Computed values

rhombohedral KRb₂InCl₆ (space group R3̄), with the lattice vectors of Cs₂KInCl₆ by HSE06 => theoretical minimum direct energy gap 5.140 eV
hexagonal BaAs (space group P6̄m2), with the lattice vectors of BaSb by r²SCAN => theoretical minimum direct energy gap 0.776 eV
Ga4Sb3P (space group P-43m), -1.5% uniaxial strain along [111] by LAK => theoretical minimum direct energy gap 0.419 eV
orthorhombic Zn₃SeTe₂ (space group Imm2) by HSE06 => theoretical minimum direct energy gap 2.052 eV, hole conductivity effective mass (directional harmonic mean) 0.268 m0
trigonal Cd₆S₅Se (space group P31m) by PBEsol => theoretical minimum direct energy gap 0.980 eV
tetragonal LaBiO₂Se (space group I4mm) by PBEsol => theoretical minimum direct energy gap 1.609 eV
trigonal Ca₃N₂ (space group P3̄m1) by PBE0 => theoretical minimum direct energy gap 3.684 eV; vs experiment: Ca3N2 (α, anti-bixbyite, Ia-3): band gap = 1.55 eV
tetragonal NaLiIn₂Te₄ (space group I4̄), +3% shear deformation between [001] and [100] by PBEsol+D3(BJ) => theoretical minimum direct energy gap 1.409 eV